First-principles data

With r2SCAN ΔSCF on r2SCAN+rVV10 geometries, we obtain for a Cl atom (in Cl4Ta; bonded to Ta) of reacted TaCl5 (split into Cl4Ta (on W) and Cl (on W)) on bare W(110) slab (adsorbate coverage of 0.88 per nm²) (remark: its lab check passed, but had no case like this; other products may be lower) a Cl 2p3/2 core-electron binding energy (CEBE) from E_F on a scale anchored to one measured line of 198.44 eV. Calculations on a Cl atom (bonded to Si and Co of the surface) of reacted ZrCl4 (split into Cl3Zr (on Co and Si) and Cl (on Co and Si)) on clean CoSi2(111) surface with Si–Co–Si trilayer termination (adsorbate coverage of 0.91 per nm²) with PBEsol ΔSCF on r2SCAN+rVV10 geometries (remark: its lab check passed, but had no case like this; other products may be lower) yield a Cl 2p3/2 core-electron binding energy (CEBE) from E_F on a scale anchored to one measured line of 198.91 eV.